When (cyclopentadienyl)tris(dimethylamido)hafnium adsorbed on a full inhibitor layer of isopropanol (bound by iPrOH + OH* → C3H7O* + H2O; 5.0 per nm²) on a-HfO₂ with a surface OH coverage of 6.7 per nm² (simulation cell cross-section 1.19 nm²) is calculated with transition-state theory on r2SCAN+rVV10 (remark: not checked against measurements; one patch of a glass that a learned potential made; with estimated vibrations), the Arrhenius desorption activation energy of the intact molecule at 250 °C is 0.65 eV, the log10 of the prefactor of molecular desorption in s⁻¹ at 250 °C is 19.1, the common logarithm of k_des in s⁻¹ for the molecularly adsorbed species leaving intact at 150 °C is 11.3 and the common logarithm of k_des in s⁻¹ for the molecularly adsorbed species leaving intact at 250 °C is 12.8.
When monoclinic Hf₀.₅Zr₀.₅O₂ of space group P21/c doped with Gd (12.5% of cation sites) and Ce (6.25% of cation sites), compensated by vacancies on 3.12% of O sites (0 GPa, Hf₁₃Zr₁₃Gd₄Ce₂O₆₂ quasirandom supercell, single configuration) is calculated with DFT-r2SCAN (remark: not checked against measurements), the shortest pseudocubic lattice parameter is 5.216 Å, the second-longest pseudocubic lattice parameter is 5.249 Å and the largest of the three pseudocubic cell lengths is 5.377 Å.
When the reaction CO2* → CO* + O* on Ru(0001) precovered with 5.9 O per nm² (1.02 nm² cell) is calculated with RPBE//rev-vdW-DF2 (remark: the barrier may be too high, as the path starts above the reactants' lowest state), the reverse reaction barrier with respect to separately adsorbed products is 1.57 eV and the transition-state level on the energy profile, with the gas-phase reactant as zero is 1.35 eV.
We ran transition-state theory with Eckart tunneling on r2SCAN-D4//ωB97X-D3(BJ) on the gas-phase reaction of RhCl(PF₃)₂ with H₂ giving the oxidative-addition product RhH₂Cl(PF₃)₂ (remark: the same calculation in ωB97M-V missed its lab check on rates; in ωB97M-V at 300 °C it's limited by collisions, so only an upper bound; overstated, as the saddle lies below the reactants; may be far slower at low pressure) and found that its log10 k at 100 °C (high-pressure limit, k in cm³ molecule⁻¹ s⁻¹) is -8.8, its log10 k at 200 °C (high-pressure limit, k in cm³ molecule⁻¹ s⁻¹) is -8.9, its log10 k at 300 °C (high-pressure limit, k in cm³ molecule⁻¹ s⁻¹) is -9.2 and its log10 k at 400 °C (high-pressure limit, k in cm³ molecule⁻¹ s⁻¹) is -9.5.
When the reaction PF2O* → PFO* + F* on Rh(111) is calculated with harmonic transition-state theory on rev-vdW-DF2 (remark: this method missed its lab check on barriers), the log10(k_f/s⁻¹) at 200 °C is 0.5, the log10(k_f/s⁻¹) at 300 °C is 2.7, the log10(k_f/s⁻¹) at 400 °C is 4.2 and the log10 of the reverse reaction rate per site in s⁻¹ at unit coverages and 300 °C is 7.0.
We ran r2SCAN+rVV10 on atomic O adsorbed on a free sheet of graphene (surface concentration 0.77E14 cm-2) and found that its shortest O_ads–C_surf bond distance is 1.45 Å.
We ran DFT-r2SCAN on O at the Ir/α-Al₂O₃ coincidence phase boundary, (111) plane of Ir against the Al-terminated (0001) plane of α-Al₂O₃ (one solute atom per 0.77 nm², with Al₂O₃ strained -1.1% and -1.1% to fit a 3:1 surface-cell match at 30° rotation) (remark: not checked against measurements; an idealized interface, with no sites tried inside the Al2O3; the cell's two interfaces act on each other across the thin layer) and found that its E_seg,FS (solute, bulk Ir substitutional site to Ir fracture surface, negative if bound) is -3.75 eV.
When an O atom (bonded to 2 In and 1 Ga; 2.50 Å from the defect) at interstitial H (charge -1; as H on metal; nearest metals In at 1.8 Å, Ga at 1.9 Å, Ga at 3.2 Å, In at 3.3 Å and Ga at 3.7 Å) in amorphous indium-gallium oxide (1:2 In:Ga) is calculated with HSE06 on r2SCAN geometries (remark: such values missed their lab check; a learned potential made the glass; usually not the lowest form at this charge), the ¹⁷O quadrupole coupling C_Q (eQV_zz/h) is 6.37 MHz.
When MoCl5 adsorbed on a full inhibitor layer of butyl(dimethylamino)dimethylsilane (bound by SiMe2(nBu)(NMe2) + H* → SiC6H15* + C2H7N; 2.7 per nm²) on a-Al₂O₃ with a surface OH coverage of 7.2 per nm² (simulation cell cross-section 1.11 nm²) is calculated with r2SCAN+rVV10 (remark: one patch of a glass that a learned potential made; the slab has a lower form), the smallest separation between an Cl atom of the molecule and an H atom of an inhibitor is 2.78 Å, the precursor Mo height above the top non-hydrogen atom of the undisturbed layer is -0.1 Å and the q_Bader of the adsorbed molecule is -0.05 e.
When an isolated pair of neutral Na and Tl atoms (lowest electronic state found, spin-unrestricted) is calculated with scalar-relativistic r2SCAN, the S² expectation value at an internuclear distance of 0.25 Å is 2.07, the S² expectation value at an internuclear distance of 0.3 Å is 0.00, the S² expectation value at an internuclear distance of 0.35 Å is 2.01, the S² expectation value at an internuclear distance of 0.4 Å is 2.01, the S² expectation value at an internuclear distance of 0.45 Å is 2.01 and the S² expectation value at an internuclear distance of 0.5 Å is 2.01.
When the reaction O-H* + SiH2(NEt2)2 → O-SiH2(NEt2)* + HNEt2 (SiH2(NEt2)2 = bis(diethylamino)silane) on methylated amorphous SiO2 (a model of SiOCH), with 2.8 Si-CH3 and 1.4 OH per nm² (1.45 nm² cell) is calculated with r2SCAN+rVV10 (remark: one patch of a glass that a learned potential made; the slab may have a lower form), the net Bader charge of the reacting O atom at the TS is -1.59 e, the net Bader charge of the reacting H atom at the TS is 0.53 e, the net Bader charge of the reacting Si atom at the TS is 2.99 e and the net Bader charge of the reacting N atom at the TS is -1.39 e.
When Co on Si's site in diamond cubic Si (space group Fd-3m) (charge -1, spin 1, about Cs symmetry, nucleus: Si with 1 Co at 2.31 Å and 3 Si at 2.33 to 2.38 Å, 2.31 Å from the atom with the most spin, mean of 2 alike) is calculated with PBEsol on HSE06 geometries (remark: the isotropic part lacks core polarization), the ²⁹Si isotropic hyperfine coupling constant is -9.34 MHz and the b(²⁹Si) (A∥ = a + 2b) is -4.52 MHz.
We ran BEEF-vdW on rev-vdW-DF2 geometries on an ordered monolayer of the thiol C12H26S (R-SH → RS* + ½ H2, R = dodecyl) on bare Cu(100) surface (1-molecule cell, 3.94 molecules/nm²) (remark: not checked against measurements; without the metal adatoms that real thiolates bind) and found that its monolayer formation energy per molecule from the uncoated substrate and the vapor (negative values favorable) is -1.80 eV.
We ran transition-state theory on HSE06-D3(BJ)//r2SCAN+rVV10 with a ωB97M-V cluster correction on the reaction Br* + H* → HBr(g) (recombinative desorption) at the two atoms of one dimer (Ge-Br and Ge-H) on Cl-terminated Si(001)-2×1 (except at the reaction site) (slab area 2.36 nm² per cell) (remark: r2SCAN+rVV10 missed its lab check on barriers; the products lie above the transition state) and found that its log₁₀[k(400 °C)/s⁻¹] for the barrier-crossing step is -0.4, its log₁₀[k(600 °C)/s⁻¹] for the barrier-crossing step is 2.7, its log₁₀[k(800 °C)/s⁻¹] for the barrier-crossing step is 4.7 and its log₁₀[k(1000 °C)/s⁻¹] for the barrier-crossing step is 6.1.
When the Tc + Sn system (two neutral atoms in free space) (lowest-energy electronic solution found) is calculated with scalar-relativistic r2SCAN, the highest occupied molecular orbital energy at a separation of 2.4 Å is -4.86 eV.
We ran DFT-PBEsol on a 4-atom Sn cluster on bare θ-TaN(0001), ending in Ta (lowest heaped or upright form) and found that its r_min(Sn-Sn) within the cluster is 2.91 Å, its d_min(Ta_surf) is 2.73 Å, its total Bader charge of the cluster is -0.70 e, its net Hirshfeld spin moment of the cluster is 0.0 μB and its cluster–support adhesion energy, E_adh (gas-phase cluster fixed in the adsorbed geometry as reference, positive for binding) is 10.10 eV.
When the electron-induced heterolytic cleavage PHF₂ → PF₂⁺ + H⁻ in the gas phase is calculated with PBE0-D3(BJ)//ωB97X-D3(BJ) (remark: not checked against measurements), the thermodynamic energy threshold E_thr at 0 K is 11.44 eV.
We ran LAK on r2SCAN geometries on an H atom (neighbours In at 1.77 Å (which has 4 O), Zn at 1.93 Å (4 O); nearest O at 2.43 and 2.78 Å) at an O vacancy holding one H (charge +1; as H on metal; the missing O was bonded to 2 In and 1 Zn; nearest metals In at 1.9 Å, Zn at 2.3 Å, In at 2.6 Å, Ga at 2.9 Å and Ga at 3.3 Å) in amorphous In-Ga-Zn-O (In:Ga:Zn = 3:2:1) (remark: such values missed their lab check, which had only other elements; a learned potential made the glass; includes a lasting rearrangement of the glass) and found that its nuclear quadrupole coupling constant C_Q of ²H is 0.072 MHz and its asymmetry η_Q of the quadrupole coupling tensor is 0.11.
When an O atom (in OH; bonded to H, and to Si and Co of the surface; donating an H bond to O) of reacted H2O2 (split into OH (on Si) and OH (on Co and Si)) on clean CoSi₂(111) surface with Si–Co–Si trilayer termination (areal coverage of 0.91 per square nanometer) is calculated with r2SCAN+rVV10 (remark: other products may be lower), the bond distance R(O–H) is 0.97 Å, the O(adsorbate)-Si(surface) bond distance is 1.70 Å, the O(adsorbate)-Co(surface) bond distance is 2.11 Å, the H···acceptor distance of the hydrogen bond donated to O is 2.00 Å and the height z (z = 0 at the top heavy atom of the adsorbate-free surface) is 1.2 Å.
We ran B2GP-PLYP-D3(BJ)//ωB97X-D3(BJ) on the gas-phase ion-pair formation e⁻ + Ta(NtBu)(NMe2)2 → Ta(NtBu)(NMe2)⁺ + NMe2⁻ + e⁻ (remark: not checked against measurements) and found that its thermodynamic energy threshold E_thr at 0 K is 9.43 eV.
We ran r2SCAN+rVV10 on a free-standing (101) slab of polar orthorhombic (Pca21) Hf₀.₅Zr₀.₅O₂ with 6 cation layers (c as the polar axis, Hf layers alternating with Zr layers, 37 Å² surface cell with 1 H⁺ bound to the negative side and 1 OH⁻ to the positive side) (remark: the same calculation in HSE06 missed its lab check; sensitive to the arrangement of H; the k-mesh can miss a band edge) and found that its ionisation energy from the bulk band edge (polarisation's positive face) is 6.29 eV and its bulk-referenced ionization potential of the negatively polarized surface is 6.26 eV.
When the P21/c monoclinic phase of HfO₂ with La dopants at 6.25% of cation sites and charge-neutralizing O vacancies at 1.56% of sites (film constrained in plane to the (001) net of the polar phase, biaxially strained by +3%, own lowest-energy orientation, alloy modeled by one Hf₃₀La₂O₆₃ SQS) is calculated with DFT (LDA) (remark: not checked against measurements), the mean static dielectric constant at fixed strain is 18.7, the static relative permittivity perpendicular to the film, strain fixed, long and twofold axes in-plane is 20.8, the mean electronic dielectric constant is 4.94, the minimum principal static dielectric constant (clamped, constant strain) is 16.0, the intermediate principal clamped static permittivity ε^S is 19.1 and the largest eigenvalue of the static dielectric tensor at fixed strain is 20.9.
We ran r2SCAN-D4/SMD//B3LYP-D4 on CH₃C(O)OOH + GeF₃(GeH₃) → CH₃COOH + GeF₃(OGeH₃) (in water) (1 M undissociated species in pure water, implicit solvent only) (remark: checked against only a few measurements) and found that its free-energy change ΔG from reactants to products at 25 °C is -321.0 kJ mol⁻¹.
We ran HSE06 on r2SCAN geometries on an O atom (bonded to 1 In, 1 Ga and 1 Zn; 2.51 Å from the defect) at interstitial H (charge -1; as H on metal; nearest metals In at 1.8 Å, Ga at 1.9 Å, In at 2.8 Å, In at 3.0 Å and In at 3.2 Å) in amorphous In-Ga-Zn-O (In:Ga:Zn = 3:1:1) (remark: such values missed their lab check; a learned potential made the glass; usually not the lowest form at this charge) and found that its ¹⁷O quadrupole coupling C_Q (eQV_zz/h) is 4.75 MHz.